Simulation summary

Calculations on W2CoIr in Pmma ((010) plane strained biaxially by -1.5%) with GGA-PBEsol yield a volume of 13.6 Å³/atom. Calculations on Ca3Ga2O6 in I4/mmm (+2% uniaxial strain along [100]) with r²SCAN yield an onset of strong absorption (10 per μm) of 4.983 eV, a reflectance at 589 nm of 10.78 %, a refractive index at 589 nm of 1.978, an extinction coefficient at 589 nm of 0.000, a refractive index at 193 nm of 2.379 and an extinction coefficient at 193 nm of 0.513. With rev-vdW-DF2, we obtain for Sb4Te3 in R-3m a density of states within about 0.2 eV of the Fermi level of 0.084 states/eV per atom. With r²SCAN, we obtain for PbHgS2 in P4/mmm a calculated band gap of 0.00 eV.